DFT-PBEsol run on Pb5C3Ge2 in P3m1 (remark: doubtful: it includes the strain energy of another functional's geometry) finished: ΔE_f = 1.12 eV/atom
DFT-PBE run on HfZrTi2Si4 in Pm finished: ΔE_f = -0.81 eV/atom
revPBE run on PbSiGe2 in R3m (remark: doubtful: it includes the strain energy of another functional's geometry) finished: ΔE_f = 0.25 eV/atom
DFT-r2SCAN run on tetragonal Pt8PI in P-4 (remark: doubtful: it includes the strain energy of another functional's geometry) finished: ΔE_f = 0.09 eV/atom